Simulation summary

Calculations on the gas-phase reaction Pt(acac)2 + SiHCl<sub>3</sub> → Pt(SiCl<sub>3</sub>)(acac) + Hacac (Hacac: acetylacetone (enol), acac: acetylacetonate) with ωB97X-D3(BJ) (remark: an atom bridges the metal and another atom in the product) yield a distance between the newly bonded Pt and Si atoms in the first product of 2.18 angstrom, a Mayer bond index for the Pt-Si bond formed in the first product of 1.24 and a net atomic charge of Pt in the first product by Hirshfeld partitioning of 0.21 e.